First-principles data

crystal, space group, case, theory, remark, result, expt.
trigonal Ca2GaSeBr5, P3m1, -, r²SCAN+rVV10, -, effective mass of electrons 0.25 m_e, -
Y2MgPd2, P4/mbm, -, PBEsol, -, theoretical density 6.38 g/cc; DOS at the Fermi level 0.75 per eV per atom, -
Ca4C3H4, C2/m, -, r²SCAN+rVV10, -, total magnetic moment per atom 0.00 Bohr magnetons per atom, -
tetragonal BaAg2GeAs, I4mm, -, PBEsol, -, resistivity of a square wire of width 8 nm at 300 K 43.3 uOhm cm, -
tetragonal AgYS2, I41md, -, "r²SCAN, of the electrons alone, at long wavelengths", -, refr. index 2.616; double refraction 0.128, -
cubic Li7Cu4Si4, P-43m, -, "r²SCAN, from the optical spectrum", -, plasma frequency ωp of the free electrons 6.23 eV, -
tetragonal NaMg2PdPt2, P4/mmm, -, r2SCAN, -, electrical resistivity of a square nanowire 8 nm wide at 300 K (r2SCAN) 12.7 uOhm cm, -
monoclinic ReAuP4, C2/m, -, r2SCAN, -, ΔHf -0.23 eV per atom, -
LaNiC2, Amm2, -, r2SCAN, -, electrical resistivity of a square nanowire 8 nm wide at 300 K (r2SCAN) 72.1 uOhm cm, -
PdTeBr, P42/mmc, -, "r²SCAN+rVV10, from the optical spectrum", -, plasma frequency ωp of the free electrons 4.28 eV, -
tetragonal Sc4Se5, I4/m, -, r2SCAN, -, width of the transparency window above the lowest plasmon 0.00 eV; width of the hyperbolic energy window 0.00 eV; C* value in CIELAB colour space 10; CIELAB lightness 52; red–green coordinate a* -7; CIE b* -8, -
tetragonal CdO, P42/mnm, -, r2SCAN, -, effective mass of electrons 0.09 m_e, CdO (Fm-3m): electron mass = 0.3 m_e
orthorhombic Y2BiPa3O12, Cmmm, -, r2SCAN, -, electronic part of the relative permittivity (εel) 5.47; lowest zone-centre optical mode frequency 78 cm^-1; highest zone-centre phonon wavenumber with the longitudinal-optical (LO) correction 646 cm^-1, -
ThPd2, I4/mmm, -, PBE, -, minimum plasma frequency over all directions 3.25 eV; highest Drude plasma frequency along any direction 4.90 eV; root mean square Fermi velocity 6.23 10⁵ m/s; product of bulk resistivity and electron mean free path 16.1 10⁻¹⁶ Ω m²; product of bulk resistivity and mean free path along the most favourable axis 13.1 10⁻¹⁶ Ω m²; ρ × λ (worst-case axis) 28.8 10⁻¹⁶ Ω m², -
hexagonal TiAs, P63/mmc, -, r2SCAN, -, "plasma energy ħω_p (r2SCAN) 2.58 eV; electrical resistivity of a square nanowire 8 nm wide at 300 K (r2SCAN) 53.5 uOhm cm; phonon contribution to the resistivity at 77 K (Ziman formula, r2SCAN meta-GGA) 3.96 uOhm cm; temperature coefficient of the phonon-limited resistivity at 300 K in r2SCAN 0.39 % per K; Drude scattering time τ at 300 K 20.0 fs; ρ_max/ρ_min over crystal directions in r2SCAN 1.39", -
rhombohedral W2Te3O15, R-3c, element: Te, "a learned potential, harmonic, on a structure that the potential relaxed and DFT didn't", -, "MLIP-predicted lowest ω_opt(Γ) (< 0 if imaginary) 74 cm^-1; maximum phonon frequency at Γ from a machine-learned interatomic potential (no NAC) 1003 cm^-1; lowest cell-doubling zone-boundary phonon frequency (MLIP, imaginary modes shown as negative) 37 cm^-1; largest imaginary phonon frequency from a machine-learning potential (given as negative, 0 if none) 0 cm^-1; maximum phonon frequency (machine-learning potential) 1003 cm^-1; ⟨ωph⟩ (ML potential) 423 cm^-1", -
CsI, Fm-3m, -, r²SCAN+rVV10, -, theoretical density 3.82 g/cc; E_coh per atom 2.88 eV per atom, "CsI (CsCl type, Pm-3m): density = 4.51 g/cm³; CsI (Pm-3m): cohesive energy = 124.7 kcal/mol, or 2.704 eV per atom"
CrB-type NiB, -, -, r2SCAN, -, current spin polarization P (majority minus minority) 0.0 %; minimum plasma frequency over all directions 4.30 eV; highest Drude plasma frequency along any direction 5.72 eV; product of bulk resistivity and electron mean free path 10.9 10⁻¹⁶ Ω m²; product of bulk resistivity and mean free path along the most favourable axis 8.7 10⁻¹⁶ Ω m²; ρ × λ (worst-case axis) 14.3 10⁻¹⁶ Ω m², -
orthorhombic YBi3O6, Pmn21, -, r2SCAN, without LO-TO splitting, maximum zone-center phonon frequency (no LO-TO splitting) 674 cm^-1, -
hexagonal GeSb4Te7, P-3m1, -, r²SCAN+D4, -, volume per atom 31.9 Å³ per atom, -
orthorhombic PON, Pna21, -, HSE06, without LO-TO splitting, maximum zone-center phonon frequency (no LO-TO splitting) 1436 cm^-1, -
CsPbBi, Imm2, -, a relaxation time of 10 fs in r²SCAN with spin-orbit coupling, -, "maximum n-type power factor at 600 K (τ = 10 fs) 36.7 μW/(cm K²); (S²σ)_max for hole doping (CRTA, τ = 10 fs, T = 600 K) 33.8 μW/(cm K²)", -
BaHfF6, R-3, -, HSE06, -, calculated smallest direct gap 9.74 eV, -
hexagonal Hf6NiSb2, P-62m, -, r2SCAN, -, root mean square Fermi velocity 3.95 10⁵ m/s, -